Calculated properties

NbPt$_2$ in P6/mmm, hexagonal, under an applied pressure of 12 GPa by PET-OMAD-S (machine-learned potential) -> lowest optical phonon at the zone centre (negative if imaginary) 75.90 cm⁻¹
Sc$_2$Al$_3$ in P4/m, tetragonal by PET-MAD-S 1.6 (machine-learned potential) -> shear modulus (Hill average) 57.20 GPa, Young's modulus (Hill average) 138.0 GPa, elastic constant C11 144.3 GPa, elastic constant C12 38.89 GPa, elastic constant C13 55.17 GPa, elastic constant C33 117.9 GPa
ZrIr$_2$Zn in Fm$\bar{3}$m, cubic by hybrid DFT (HSE06) -> density of states within about 0.2 eV of the Fermi level 0.056 states/eV per atom
Bi$_3$SbSe$_3$Te$_3$ in R3m, rhombohedral by r2SCAN+rVV10 -> formation energy -0.31 eV/atom
W$_2$SnMoS$_8$ in P3m1, trigonal by DFT (LDA) -> calculated band gap 0.00 eV
Ag$_2$Cu$_3$ in C2/m, monoclinic by hybrid DFT (HSE06) -> density of states within about 0.4 eV of the Fermi level 0.236 states/eV per atom
Ba$_2$HgO$_2$Cl$_2$ in C2/m, monoclinic by DFT (PBEsol) (remark: doubtful) -> hole mass (harmonic mean over directions) 2.608 m_e
hexagonal PdTe, +2.4% [1$\bar{1}$00] uniaxial strain, lateral dimensions fixed by DFT (PBEsol) (remark: doubtful) -> mean Fermi velocity 5.777 10⁵ m/s
In$_3$AlP$_2$As$_2$ in P3m1, trigonal, -1.5% uniaxial deformation along [1$\bar{1}$00] by hybrid DFT (HSE06) -> calculated smallest direct gap 1.072 eV, energy relative to the unstrained cell 1.687 meV/atom, uniaxial stress, positive in tension -1.397 GPa
Eu$_4$PtPd in C2/m, monoclinic by DFT (r2SCAN) -> bulk modulus 18 GPa
LuTaO$_4$ in Cmc2$_1$, orthorhombic by DFT (r2SCAN) -> formation energy -3.45 eV/atom
SrGeCl6 in Fm-3m by hybrid DFT (HSE06) -> bulk modulus 24 GPa
Mo$_2$PtCu in Pmm2, orthorhombic by DFT (PBEsol) -> volume 14.2 Å³/atom
HfSn$_3$O$_8$ in Pmmm, orthorhombic by hybrid DFT (HSE06) -> calculated band gap 3.41 eV
ordered Sr$_{0.5}$Ca$_{0.5}$Br in R$\bar{3}$m, rhombohedral by LDA (VWN) -> density of states within about 0.2 eV of the Fermi level 0.618 states/eV per atom, mean Fermi velocity 3.465 10⁵ m/s
Pt2CoAl3 in P4/mmm, +1.5% uniaxial strain along [110] by vdW-DF3-opt1 -> density of states within about 0.2 eV of the Fermi level 0.602 states/eV per atom